Task: estimate the PBEsol result for a sheet of SnTeSe.
Answer: lattice constant a 3.865 Å, lattice constant b 6.872 Å, mean distance to the nearest neighbour 2.792 Å and height between the outermost atoms 3.681 Å

Q: What does GW (G₀W₀@LDA) give for rhombohedral BaTiO3 (R3m)?
A: The calculated band gap is 4.3 eV.
In experiments on BaTiO3 (P4mm), the band gap is 3.2 eV (undoped).

Q: What does PBEsol give for GaScLaN3 (I4mm)?
A: The density is 6.122 g/cm³, the mean distance to the nearest neighbour is 2.114 Å, the lattice constant a is 3.248 Å, the lattice constant c is 15.20 Å and the mean distance from the La site to its 6 nearest neighbours is 2.490 Å.

Task: estimate the PBE result for NiPdPtFe (Pmmm) (ε_biax = -1.5% in the (010) plane).
Answer: density of states within about 0.2 eV of the Fermi level 0.794 states/eV per atom, mean Fermi velocity 3.371 10⁵ m/s, spin polarisation near the Fermi level -52.78 % and largest spin moment on one atom 3.115 μB